YRh4In3 (space group P4/mmm) was studied in DFT-r2SCAN, where its ρλ figure of merit along the worst transport axis equals 30.1 ×10⁻¹⁶ Ω m².